First-principles data

When H2O on TiN(111) covered by a full layer of F at the positions the next N atoms would take (molecular adsorption, coverage 1.08 nm⁻²) is calculated with r2SCAN+rVV10 (remark: not checked against measurements; an idealized termination), the adsorption energy, negative when adsorption is favourable is -0.15 eV. When N adatom on OH/H-terminated Si(100)-(2×1) (one of each per dimer, all OH on the same side of the row) (at an adsorbate coverage of 0.85 per square nanometre) is calculated with RPBE-D3//r2SCAN+rVV10 (remark: not checked against measurements; the gap nearly closes, so it's sensitive to the cell and method; a bond of the surface opens), the adsorption energy, negative when adsorption is favourable is -4.92 eV and the adsorption energy per half N2 molecule consumed, free N2 as reference is 0.13 eV.